DFT results

AgGeNbO5 (space group No. 15) / HSE06 / theoretical Eg (direct): 3.39 eV / theoretical band gap in the presence of spin-orbit coupling: 3.22 eV
KVBrCl6 (space group No. 5) / r2SCAN+rVV10 / formation enthalpy: -1.34 eV per atom
CmBr3 (space group No. 63) / r2SCAN+rVV10 / me*: 10.00 m₀
Pd3Ge (space group No. 62) / r2SCAN / formation enthalpy: -0.44 eV per atom